DFT results

crystal & space group & method & Re ε$_r$ at 633 nm wavelength & optical dielectric constant (imaginary part, 633 nm) \\
\hline
monoclinic YAu$_3$Si$_2$ & C2/m & r²SCAN & -1.6 & 19 \\
tetragonal Zr$_2$Pt$_9$Zn & P4/mmm & r²SCAN & 14 & 38 \\
tetragonal La$_2$Cu$_4$Ga$_3$Si & P-4m2 & r²SCAN & -5.1 & 16 \\
BaSrCa2Pt & P4/mmm & r²SCAN & -6.2 & 7.1 \\